Calculated properties

At the rev-vdW-DF2 level, the surface step CH4(ads) → CH3(ads) + H(ads) on CsCl-structured RuSi(110) with mixed Ru/Si termination (remark: this method missed its lab check) shows an ETS − EIS, with the adsorbed reactant as initial state of 1.00 eV and an apparent activation energy relative to the gas-phase reactant of 0.88 eV.
According to LAK on r2SCAN geometries, an O atom (of a hydroxyl; neighbours In at 2.15 Å (which has 6 O), In at 2.24 Å (5 O), In at 2.36 Å (6 O); H at 1.065 Å; 1.06 Å from the defect) at interstitial H (charge +1; as a hydroxyl; nearest metals In at 2.6 Å, In at 2.6 Å, In at 2.7 Å, In at 2.8 Å and In at 2.8 Å) in amorphous oxide of In and Zn in the atomic ratio 1:1 (remark: such values missed their lab check; a learned potential made the glass; includes a lasting rearrangement of the glass) has a C_Q(¹⁷O) of 2.12 MHz and a η (EFG) of 0.61.
According to harmonic transition-state theory on r2SCAN+rVV10//rev-vdW-DF2, the surface reaction CCHC(C)O(ads) + O(ads) → CCC(C)O(ads) + OH(ads) on Mo(321) (remark: the same calculation in rev-vdW-DF2 missed its lab check on barriers) has a 200 °C forward rate constant per site at unit coverages, log10(k/s⁻¹) of -6.4, a 300 °C forward rate constant per site at unit coverages, log10(k/s⁻¹) of -2.9, a 400 °C forward rate constant per site at unit coverages, log10(k/s⁻¹) of -0.4 and a log₁₀(k_−1/s⁻¹), reverse step, per site with θ = 1 for each reacting adsorbate, T = 300 °C of 3.3.
According to B2GP-PLYP-D3(BJ)//ωB97X-D3(BJ), the gas-phase dissociative electron attachment e⁻ + HfCl4(NHMe2) → HfCl4⁻ + HNMe2 (remark: not checked against measurements) has a thermodynamic threshold (T = 0 K) of 0.14 eV.
According to r2SCAN ΔSCF on r2SCAN+rVV10 geometries, a Si atom (bonded to 2 N and 2 C) of intact adsorbed SiMe2(NMe2)2 on clean CoSi2(111) surface with Si–Co–Si trilayer termination (at a coverage of 0.91/nm²) (remark: its lab check passed, but had no case like this; the hole is probably overscreened in this small cell) has a Si 2p3/2 core-level binding energy relative to EF (calibrated against one experimental peak) of 102.41 eV, a Si 2p3/2 CLS relative to the substrate component of 3.02 eV and a Si 2p3/2 XPS shift due to final-state effects, measured from the substrate's own peak of 1.40 eV.
At the RPBE//r2SCAN+rVV10 level, the reaction Al(hfac)2* + F* → AlF(hfac)2(g) at the added Al atom (originally bonded to 5 F) on α-AlF3(01-12) with a single AlF3 ad-unit (surface unit cell of 1.92 nm²) (remark: not checked against measurements; crowded by its periodic images) shows a ΔE_des of the etch product of 0.17 eV.
According to harmonic transition-state theory on rev-vdW-DF2, the decomposition of surface-bound Al(CH3)I2 to surface-bound Al(CH3)I and iodine adatom on Cu(111) (remark: this method missed its lab check on barriers) has a log10 kf(200 °C) in s⁻¹ of 12.1, a log10 kf(300 °C) in s⁻¹ of 12.1, a log10 kf(400 °C) in s⁻¹ of 12.2 and a log10 of the probability of reaction per surface impingement from the gas at 300 °C of 0.0.
According to transition-state theory on ωB97M-V//PBE0-D3(BJ), the gas-phase reaction Si(NMe2)4 + HF → SiF(NMe2)3 + HNMe2 (remark: not checked against measurements; the barrier from the reactants' complex may be much higher) has a log10 of the rate per molecule in s⁻¹ at a co-reactant partial pressure of 100 Pa and 200 °C of -1.2, a log10 of the rate per molecule in s⁻¹ at a co-reactant partial pressure of 100 Pa and 300 °C of -0.6 and a log10 of the rate per molecule in s⁻¹ at a co-reactant partial pressure of 100 Pa and 400 °C of -0.1.
At the HISS level, scandium at the hafnium position in monoclinic hafnia (space group P21/c) (net magnetization 1 μB (q = 0), 0 μB (q = -1)) (remark: the same atoms are lower as another defect; such values missed their lab check) shows a vertical photoluminescence energy for electron capture at charge 0 of 4.00 eV.
At the DFT-r2SCAN level, a defect pair of interstitial fluorine and interstitial fluorine in InGaZnO4 (IGZO) (space group P2/m) (Ga/Zn row ordering, q = -2, O site with Ga–O = 1.90 Å (×2) and Zn–O = 1.99–2.34 Å (×2)) shows a Bader charge on a single Zn atom at 3.7 Å from the defect centre of 1.38 e and a Bader charge on a single Zn atom at 3.8 Å from the defect centre of 1.36 e.
According to HISS, an O vacancy near the interface of amorphous Al2O3 on amorphous InGaZn4O7 (0.2 Å into the amorphous InGaZn4O7 from interface 2, at a site bonded to 1 Al + 1 In + 1 Zn) (remark: one site in one model; shallow levels aren't counted; a lower structure may be missing) has a most stable defect charge state with the Fermi energy at the amorphous InGaZn4O7 valence-band edge of 2 e and a stable charge state at the CBM of amorphous InGaZn4O7 of 0.00 e.
At the rev-vdW-DF2 with spin-orbit coupling level, a WS2/MoS2/WS2 trilayer with AbA BcB AbA stacking (bottom to top) (anion positions in capital letters, lowest plane first, strained to remove the lattice mismatch) (remark: not checked against measurements) shows an Ev(Γ) vs. top-surface vacuum level of -5.462 eV, a layer 1 contribution to the VBM (layers counted from the bottom) of 23 %, a layer 2 contribution to the VBM (layers counted from the bottom) of 55 %, a layer 3 contribution to the VBM (layers counted from the bottom) of 23 %, a conduction band minimum at 0.53 of the way along Γ–K relative to the top vacuum level of -4.378 eV and a fraction of the CBM probability density in layer 1 from the bottom of 24 %.
According to PBEsol on HSE06 geometries, Al on Hf's site next to a vacancy of O in HfZrO4 (space group Pc) (polar orthorhombic phase, Hf and Zr in alternate (001) planes, charge 0, spin 1/2, on the O site with 2 Hf and 2 Zr at a mean 2.19 Å, about C1 symmetry, nucleus: Al with 6 O at 1.90 to 2.14 Å, part of the defect, 3.79 Å from the atom with the most spin) has a ²⁷Al quadrupolar coupling constant of -4.18 MHz and a spin-up minus spin-down electron count in the atom's Voronoi cell of 0.003 electrons.
According to CCSD(T)//ωB97X-D3(BJ), the gas-phase dissociative ionization e⁻ + PtCl2(CO) → PtCl(CO)⁺ + Cl + 2 e⁻ (remark: not checked against measurements) has a thermodynamic threshold (T = 0 K) of 12.31 eV.
At the DFT-r2SCAN level, Cu substituting for Al at the coincidence interface of Al-terminated θ-CuAl2(001) with TiN(001) (ground-state site, one antisite per 0.72 nm² of interface, 1:4 surface-cell match, rotation angle 0°, TiN under 0.3% and 0.3% in-plane strain) (remark: an idealized interface, with no sites tried inside the TiN) shows a nearest-neighbor Cu-Al distance from the antisite atom of 2.48 Å, a nearest-neighbour Cu-Cu distance of the antisite atom of 2.61 Å, a nearest-neighbor Cu-Ti distance from the antisite atom of 2.82 Å, a nearest-neighbor Cu-N distance from the antisite atom of 3.11 Å, a QTAIM charge of the Cu antisite atom of -1.60 e and a Voronoi volume of the Cu antisite of 14.5 Å3.
At the r2SCAN-D4//ωB97X-D3(BJ) level, the gas-phase dissociative electron attachment e⁻ + SiCl3(StBu) → SiCl3 + StBu⁻ (remark: not checked against measurements) shows a thermodynamic threshold (T = 0 K) of 1.57 eV.
At the DFT-r2SCAN level, Ir (fcc) sigma-3 (112)[1-10] symmetric tilt grain boundary containing B (1 solute atom per 0.72 nm²) (remark: this method missed its lab check) shows a minimum segregation energy over all sites, relative to an interstitial site in bulk Ir (negative if bound) of -1.60 eV.
At the DFT (LDA) level, HfO2 in the tetragonal P42/nmc phase with 18.8% titanium substitution on the cation sublattice (fully relaxed, single Hf26Ti6O64 SQS) (remark: not checked against measurements; the tetragonal cell is distorted, and is tetragonal only on average; the cell is held, and may deform if free) shows a one third of the trace of the optical dielectric tensor of 5.51.
At the ωB97M-V/SMD//B3LYP-D4 level, F⁻-mediated splitting of Sc(OH)2(H2O)-NHSc(OH)2(H2O) (ScN model cluster) at its Sc–N bond under aqueous conditions (plus 3 explicit H2O, etchant conc. 1 M, route beginning with attachment of the incoming group to the metal) (remark: this method missed its lab check; the metal has fewer neighbors than in many solids, so may react far more easily than its film; the metal may hold too few waters; ωB97M-V's barriers on metals are below measured ones; forms with a further bridge, which can be much lower, were left out) shows an electronic part (gas phase) of the Gibbs activation barrier at 25 °C of 61.1 kJ/mol, a contribution of implicit solvation to the free energy of activation at 25 °C of -11.6 kJ/mol, a zero-point energy contribution to the Gibbs free energy of activation at 25 °C of -3.9 kJ/mol, a thermal enthalpy term in the activation free energy at 25 °C of -2.6 kJ/mol and an entropic contribution (−TΔS‡) to the Gibbs free energy of activation at 25 °C of 4.0 kJ/mol.
According to PBEsol + transition-state theory with r2SCAN vibrations, a silicon monovacancy in CaSi (calcium monosilicide) (space group Cmcm) (remark: the same calculation in r2SCAN missed its lab check on diffusion in compounds) has a base-10 logarithm of the c-axis defect diffusivity in cm²/s at 300 °C of -7.4.
According to PBEsol ΔSCF on r2SCAN geometries, zinc at the hafnium position in HfSiO4 (hafnium orthosilicate) (space group I41/amd) (charge -2, atom: Si with 4 O at 1.60 to 1.64 Å, 3.0 Å from the defect) (remark: such values missed their lab check; the frozen core may make Si's shifts 10 to 20% too large) has an EB(Si 2p) − EB(Si 2p, perfect crystal) of -0.95 eV.
At the PBE0-D3(BJ) level, the gas-phase reaction Mo(O)H4 → Mo(O)H3 + H shows a Mo-H internuclear distance to the outgoing ligand in the undissociated reactant of 1.710 Å, a total Wiberg-Mayer bond order to the dissociating ligand of 0.74, a relaxed force constant of the cleaved bond, before cleavage of 195 N/m, an atoms-in-molecules (AIM) charge on the leaving ligand in the reactant of -0.35 e and an electronic dissociation energy to unrelaxed fragments of 297 kJ/mol.
At the r2SCAN+rVV10 level, one N2 molecule in borophosphosilicate glass with three B and two P to 14 Si (modelled as Si28B6P4O75) (at one cell's lowest site, centred 2.88 Å from the nearest atom of the undisturbed glass, closest contact N to O 2.84 Å, at rest) (remark: the glass is a bond-switching model) shows a sum of the net Bader charges of the molecule's atoms of -0.01 e, an intramolecular bond length of 1.112 Å, a Δr_max of the host atoms of 0.11 Å and a distortion energy of the glass matrix of 0.02 eV.
According to DFT (LDA), rock-salt MgO with 1 Be for Mg in 16 formula units (stress-free) (remark: not checked against measurements) has a formation energy from 0.937 MgO (rock salt) + 0.063 BeO (wurtzite) of 104.1 meV per formula unit.